According to r²SCAN on HSE06 geometries, Zn(Ga)-Vac(N) in hexagonal GaN (charge +1, spin 1/2, about Cs symmetry, nucleus: Ga with 4 N at 1.93 to 1.99 Å, 6.24 Å from the atom with the most spin) (remark: this charge is never the stable one; rough, as it's sensitive to the k-mesh; the isotropic part lacks core polarization; in a test radical the isotropic part was over 25% off the all-electron value) has an isotropic hyperfine parameter a(⁶⁹Ga) of 27.0 MHz and a Ga-69 dipolar hyperfine constant A_dip (A∥ = A_iso + 2A_dip) of 1.26 MHz. According to DD-PBE0 on HSE06 geometries, Be on Ga's site next to Cl on O's site in β-Ga2O3 (C2/m) (charge +1, spin 1/2, on the Ga site with 4 O at a mean 1.84 Å and the O site with 3 Ga at a mean 1.91 Å, about C1 symmetry, nucleus: Ga with 4 O at 1.81 to 1.89 Å, 3.16 Å from the atom with the most spin) (remark: the isotropic part lacks core polarization) has an isotropic hyperfine parameter a(⁶⁹Ga) of -33.6 MHz and a Ga-69 dipolar hyperfine constant A_dip (A∥ = A_iso + 2A_dip) of 0.59 MHz.